Hf2Zr3N4 (space group P-3m1) was studied in SevenNet-0 (machine-learned potential) (remark: doubtful: the cell is unstable against strain in DFT), where its shear modulus (VRH average) equals 60.38 GPa, its VRH-averaged elastic modulus E equals 163.1 GPa, its elastic stiffness c11 equals 299.1 GPa, its elastic stiffness c12 equals 151.8 GPa, its elastic stiffness c13 equals 130.9 GPa and its elastic stiffness c33 equals 230.1 GPa.

Within MACE-MPA-0 (machine-learned potential), BaSrInAsO₆ (space group F4̄3m) is found to have a shear modulus (VRH average) of 82.13 GPa, a VRH-averaged elastic modulus E of 205.5 GPa, an elastic stiffness c11 of 244.9 GPa, an elastic stiffness c12 of 84.22 GPa, an elastic stiffness c44 of 83.34 GPa and a polycrystalline Poisson's ratio ν (Hill average) of 0.251.

Within DFT-PBEsol, Ga₂S₂Se (space group Imm2) is found to have a shear modulus (VRH average) of 22.67 GPa, a VRH-averaged elastic modulus E of 55.89 GPa, a polycrystalline Poisson's ratio ν (Hill average) of 0.233, a polycrystalline P-wave velocity of 3.918 km/s and a polycrystalline transverse sound velocity of 2.313 km/s.

Within PET-OMAD-S (machine-learned potential), BaTiN2 (space group P4/nmm) is found to have a shear modulus (VRH average) of 48.68 GPa, a VRH-averaged elastic modulus E of 126.7 GPa, an elastic stiffness c11 of 173.9 GPa, an elastic stiffness c12 of 135.2 GPa, an elastic stiffness c13 of 63.89 GPa and an elastic stiffness c33 of 128.9 GPa.

Within SevenNet-0 (machine-learned potential), HfTiCoNi (space group Amm2) is found to have a shear modulus (VRH average) of 21.26 GPa, a VRH-averaged elastic modulus E of 60.83 GPa, a polycrystalline Poisson's ratio ν (Hill average) of 0.430, a polycrystalline P-wave velocity of 4.271 km/s, a polycrystalline transverse sound velocity of 1.493 km/s and a ΘD (elastic) of 205.0 K.

Within PET-OMat-S (machine-learned potential), HfTaSi (space group P4/nmm) is found to have a shear modulus (VRH average) of 61.77 GPa, a VRH-averaged elastic modulus E of 164.0 GPa, an elastic stiffness c11 of 197.8 GPa, an elastic stiffness c12 of 176.9 GPa, an elastic stiffness c13 of 90.52 GPa and an elastic stiffness c33 of 317.2 GPa.

LiMg₂NTe (space group P4/mmm) was studied in PET-OMAD-S (machine-learned potential), where its shear modulus (VRH average) equals 53.05 GPa, its VRH-averaged elastic modulus E equals 127.2 GPa, its elastic stiffness c11 equals 147.9 GPa, its elastic stiffness c12 equals 45.04 GPa, its elastic stiffness c13 equals 40.90 GPa and its elastic stiffness c33 equals 97.58 GPa.

Within PET-MAD-S 1.6 (machine-learned potential), LiBaSF (space group P4/nmm) is found to have a shear modulus (VRH average) of 28.65 GPa, a VRH-averaged elastic modulus E of 71.53 GPa, an elastic stiffness c11 of 100.2 GPa, an elastic stiffness c12 of 18.88 GPa, an elastic stiffness c13 of 33.00 GPa and an elastic stiffness c33 of 61.85 GPa.

Within MACE-MPA-0+D3(BJ) (machine-learned potential), Cs₆Ag₃AuI₂ (space group I4mm) is found to have a shear modulus (VRH average) of 7.16 GPa, a VRH-averaged elastic modulus E of 17.75 GPa, a highest Γ-point phonon frequency of the simulation cell of 77.37 1/cm, an enthalpy of mixing ΔH_mix from the P4/mmm end members Cs₃Au₂I and Cs₃Ag₂I of 1.023 meV per atom, a polycrystalline Poisson's ratio ν (Hill average) of 0.239 and a polycrystalline P-wave velocity of 2.029 km/s.

Within PET-OMAD-S (machine-learned potential), LiHfRhSn (space group F-43m) is found to have a shear modulus (VRH average) of 60.75 GPa, a VRH-averaged elastic modulus E of 157.8 GPa, an elastic stiffness c11 of 181.5 GPa, an elastic stiffness c12 of 105.7 GPa, an elastic stiffness c44 of 83.34 GPa and a polycrystalline Poisson's ratio ν (Hill average) of 0.299.

Cu₄SnGeS₆ (space group Cm) was studied in DFT-PBEsol, where its shear modulus (VRH average) equals 31.69 GPa, its VRH-averaged elastic modulus E equals 84.21 GPa, its highest Γ-point phonon frequency of the simulation cell equals 368.6 1/cm, its enthalpy of mixing ΔH_mix from the Imm2 end members Cu₂GeS₃ and Cu₂SnS₃ equals 3.175 meV per atom, its polycrystalline Poisson's ratio ν (Hill average) equals 0.329 and its polycrystalline P-wave velocity equals 5.132 km/s.

LiSr2NS (space group P4/mmm) was studied in DFT-PBEsol, where its shear modulus (VRH average) equals 40.08 GPa, its VRH-averaged elastic modulus E equals 97.53 GPa, its elastic stiffness c11 equals 141.8 GPa, its elastic stiffness c12 equals 32.67 GPa and its elastic stiffness c13 equals 15.91 GPa.

Ta₁₀MoW (space group C2/m) was studied in EAM (force field), where its shear modulus (VRH average) equals 77.26 GPa, its VRH-averaged elastic modulus E equals 206.2 GPa, its highest Γ-point phonon frequency of the simulation cell equals 200.5 1/cm, its enthalpy of mixing ΔH_mix from the P2/m end members Ta₅Mo and Ta₅W equals 0.579 meV per atom, its polycrystalline Poisson's ratio ν (Hill average) equals 0.334 and its polycrystalline P-wave velocity equals 4.341 km/s.

Sc₃LaAl₈ (space group P3m1) was studied in MACE-MPA-0 (machine-learned potential), where its shear modulus (VRH average) equals 53.46 GPa, its VRH-averaged elastic modulus E equals 132.3 GPa, its elastic stiffness c11 equals 159.3 GPa, its elastic stiffness c12 equals 45.53 GPa, its elastic stiffness c13 equals 53.12 GPa and its elastic stiffness c33 equals 135.1 GPa.

In2GaAlSb4 (space group P-4m2) was studied in DFT-PBEsol, where its shear modulus (VRH average) equals 23.52 GPa, its VRH-averaged elastic modulus E equals 60.30 GPa, its elastic stiffness c11 equals 81.23 GPa, its elastic stiffness c12 equals 22.84 GPa, its elastic stiffness c13 equals 35.12 GPa and its elastic stiffness c33 equals 65.90 GPa.

CuAgTe₄O₁₀ (space group P1̄) was studied in MACE-MPA-0+D3(BJ) (machine-learned potential), where its shear modulus (VRH average) equals 17.20 GPa, its VRH-averaged elastic modulus E equals 45.11 GPa and its polycrystalline Poisson's ratio ν (Hill average) equals 0.311.

Within DFT-PBEsol, Cu₂InGaO₄ (space group C2/m) is found to have a shear modulus (VRH average) of 47.28 GPa, a VRH-averaged elastic modulus E of 128.2 GPa, a polycrystalline Poisson's ratio ν (Hill average) of 0.356, a polycrystalline P-wave velocity of 5.774 km/s and a polycrystalline transverse sound velocity of 2.732 km/s.

Sr₂MnHgO₂Se₂ (space group Cm) was studied in PET-OMat-S (machine-learned potential), where its shear modulus (VRH average) equals 20.57 GPa, its VRH-averaged elastic modulus E equals 54.32 GPa, its highest Γ-point phonon frequency of the simulation cell equals 539.3 1/cm, its polycrystalline Poisson's ratio ν (Hill average) equals 0.321, its polycrystalline P-wave velocity equals 3.762 km/s and its polycrystalline transverse sound velocity equals 1.933 km/s.

Within MACE-MPA-0 (machine-learned potential), TiMo₂Al (space group F4̄3m) is found to have a shear modulus (VRH average) of 43.65 GPa, a VRH-averaged elastic modulus E of 121.2 GPa, an elastic stiffness c11 of 206.7 GPa, an elastic stiffness c12 of 166.6 GPa, an elastic stiffness c44 of 72.95 GPa and a polycrystalline Poisson's ratio ν (Hill average) of 0.388.

Within vdW-DF, Ag3VTe4 (space group P-43m) is found to have a shear modulus (VRH average) of 5.77 GPa, a VRH-averaged elastic modulus E of 15.63 GPa, an elastic stiffness c11 of 28.36 GPa, an elastic stiffness c12 of 12.79 GPa and an elastic stiffness c44 of 4.71 GPa.

Within SevenNet-0 (machine-learned potential), Mg₂CdSnTe₄ (space group P2/m) is found to have a shear modulus (VRH average) of 19.07 GPa, a VRH-averaged elastic modulus E of 50.38 GPa, a highest Γ-point phonon frequency of the simulation cell of 212.9 1/cm, a polycrystalline Poisson's ratio ν (Hill average) of 0.321, a polycrystalline P-wave velocity of 3.573 km/s and a polycrystalline transverse sound velocity of 1.835 km/s.

AsSCl (space group P6₃mc) was studied in PET-MAD-S 1.6+D3(BJ) (machine-learned potential), where its shear modulus (VRH average) equals 16.41 GPa, its VRH-averaged elastic modulus E equals 41.13 GPa, its elastic stiffness c11 equals 76.15 GPa, its elastic stiffness c12 equals 32.61 GPa, its elastic stiffness c13 equals 8.89 GPa and its elastic stiffness c33 equals 31.33 GPa.

RbLiSe (space group P4/nmm) was studied in DFT-PBEsol, where its shear modulus (VRH average) equals 14.39 GPa, its VRH-averaged elastic modulus E equals 35.93 GPa, its elastic stiffness c11 equals 47.19 GPa, its elastic stiffness c12 equals 11.13 GPa and its elastic stiffness c13 equals 15.75 GPa.

K₄SSe (space group R3̄m) was studied in DFT-PBEsol, where its shear modulus (VRH average) equals 9.31 GPa, its VRH-averaged elastic modulus E equals 23.96 GPa, its elastic stiffness c11 equals 30.54 GPa, its elastic stiffness c12 equals 12.38 GPa and its elastic stiffness c13 equals 13.14 GPa.

Sr₂AgP (space group R3̄m) was studied in PET-OMat-S (machine-learned potential), where its shear modulus (VRH average) equals 15.78 GPa, its VRH-averaged elastic modulus E equals 39.52 GPa, its elastic stiffness c11 equals 54.43 GPa, its elastic stiffness c12 equals 16.73 GPa, its elastic stiffness c13 equals 17.02 GPa and its elastic stiffness c33 equals 34.15 GPa.

LaNi₂Si (space group Pmmn) was studied in PET-OMat-S (machine-learned potential), where its shear modulus (VRH average) equals 26.15 GPa, its VRH-averaged elastic modulus E equals 71.69 GPa, its polycrystalline Poisson's ratio ν (Hill average) equals 0.371, its polycrystalline P-wave velocity equals 4.352 km/s, its polycrystalline transverse sound velocity equals 1.973 km/s and its ΘD (elastic) equals 254.7 K.

Within PET-OMat-S (machine-learned potential), NbV3C4 (space group Pmm2) is found to have a shear modulus (VRH average) of 49.10 GPa, a VRH-averaged elastic modulus E of 135.9 GPa, a polycrystalline Poisson's ratio ν (Hill average) of 0.384, a polycrystalline P-wave velocity of 7.212 km/s, a polycrystalline transverse sound velocity of 3.135 km/s and a ΘD (elastic) of 457.8 K.

Within MACE-MPA-0 (machine-learned potential), Lu₆Pb₃O₂ (space group I4/mmm) is found to have a shear modulus (VRH average) of 30.02 GPa, a VRH-averaged elastic modulus E of 76.83 GPa, an elastic stiffness c11 of 95.55 GPa, an elastic stiffness c12 of 55.91 GPa, an elastic stiffness c13 of 25.87 GPa and an elastic stiffness c33 of 116.4 GPa.

Within MACE-MPA-0 (machine-learned potential), GaAlNP (space group R3m) is found to have a shear modulus (VRH average) of 42.84 GPa, a VRH-averaged elastic modulus E of 110.7 GPa, an elastic stiffness c11 of 144.6 GPa, an elastic stiffness c12 of 58.55 GPa, an elastic stiffness c13 of 49.80 GPa and an elastic stiffness c33 of 195.1 GPa.

Within MACE-MPA-0 (machine-learned potential), Ba₂Ca₂As₂O (space group I4/mmm) is found to have a shear modulus (VRH average) of 28.42 GPa, a VRH-averaged elastic modulus E of 68.72 GPa, an elastic stiffness c11 of 83.95 GPa, an elastic stiffness c12 of 31.04 GPa, an elastic stiffness c13 of 15.67 GPa and an elastic stiffness c33 of 67.17 GPa.

Within SevenNet-0+D3(BJ) (machine-learned potential), LiSr₂PO (space group P4/mmm) is found to have a shear modulus (VRH average) of 29.70 GPa, a VRH-averaged elastic modulus E of 76.35 GPa, an elastic stiffness c11 of 119.4 GPa, an elastic stiffness c12 of 40.25 GPa, an elastic stiffness c13 of 34.99 GPa and an elastic stiffness c33 of 83.40 GPa.

Within PET-MAD-S 1.6 (machine-learned potential), Ba₆S₅Te (space group C2/m) is found to have a shear modulus (VRH average) of 24.49 GPa, a VRH-averaged elastic modulus E of 61.43 GPa, a polycrystalline Poisson's ratio ν (Hill average) of 0.254, a polycrystalline P-wave velocity of 4.092 km/s, a polycrystalline transverse sound velocity of 2.349 km/s and a ΘD (elastic) of 238.2 K.